First-principles data

## Hg5ZnS4TeSe (Pm)
PET-MAD-S 1.6 (machine-learned potential) results
shear modulus (Hill average): 14.78 GPa
Young's modulus (Hill average): 40.50 GPa
Poisson's ratio (Hill average): 0.370
longitudinal speed of sound in a polycrystal: 3.151 km/s
transverse speed of sound in a polycrystal: 1.432 km/s
elastic Debye temperature: 160.3 K

## wurtzite-stannite Cu2ZnGeS4
r²SCAN results
hole mass (harmonic mean over directions): 0.524 m_e

## Ag7Al (Fm-3m)
HISS results
volume: 17.3 Å³ per atom

## Y-Ni-Zn compound YNiZn4 (F-43m)
MACE-MPA-0 (machine-learned potential) results
volume: 15.8 Å³ per atom

## Ba-Ag-Au-Bi compound Ba4AgAu2Bi (R3m), R3m order with 75% unlike pairs
HSE12s results
theoretical band gap: 0.00 eV

## rubidium strontium antimonide (RbSrSb) (P63/mmc)
GGA-PBEsol results
remark: doubtful
static dielectric constant: 18.6

## InB4N2As3 (R3m), on the lattice of InB4N2P3
r2SCAN+rVV10 results
theoretical band gap: 0.00 eV

## CdB2O4 (I4/m)
r2SCAN0 results
theoretical smallest direct gap: 6.257 eV

## cesium lead telluride (Cs2PbTe2) (Ibam), +2.4% biaxial strain in the (001) plane
r²SCAN results
energy relative to the unstrained cell: 4.370 meV/atom
mean in-plane stress, positive in tension: 0.560 GPa

## BS (P63/mmc)
SevenNet-l3i5 (machine-learned potential) results
remark: doubtful: it includes the strain energy of another functional's geometry
energy relative to the R-3m structure: 1622 meV/atom

## Co-Ag-Cu compound CoAg4Cu3 (P3m1), +1.5% biaxial strain in the (10-10) plane
SCAN+rVV10 results
magnetic moment: 0.22 μB per atom

## C4H7BrINTe2 (Cc), at 6 GPa
r²SCAN results
electron effective mass: 1.57 electron masses